DFT results

O₂* dissociation to 2 O* on Ru(0001) pre-covered with 5.9 Cl atoms/nm², slab area 1.02 × 10⁻¹⁴ cm² per cell | rev-vdW-DF2 | O–O distance at the transition state (breaking bond) 1.58 Å | magnitude of the TS imaginary frequency with the slab atoms held fixed 434 cm^-1 | net Bader charge of the adsorbate at the transition state -0.94 e | zero-point energy contribution to the forward activation barrier -0.03 eV